First-principles data

Q: What does PET-OMat-S (machine-learned potential) give for MnFe2Si3 (Cmmm) (on the lattice of MnFe2Ge3)?
A: The Voigt–Reuss–Hill shear modulus is 72.73 GPa, the Young's modulus (Voigt–Reuss–Hill average) is 179.3 GPa, the Poisson's ratio (Hill) is 0.233, the polycrystalline longitudinal sound velocity is 6.649 km s⁻¹, the isotropic aggregate V_S is 3.923 km s⁻¹ and the Debye temperature from elastic constants is 528.4 K.

Task: estimate the MACE-MPA-0 (machine-learned potential) result for MgIrRuMnC (Pmmm) (remark: not the ground state).
Answer: Voigt–Reuss–Hill shear modulus 91.18 GPa, Young's modulus (Voigt–Reuss–Hill average) 235.6 GPa, Poisson's ratio (Hill) 0.292, polycrystalline longitudinal sound velocity 5.637 km s⁻¹, isotropic aggregate V_S 3.056 km s⁻¹ and Debye temperature from elastic constants 430.9 K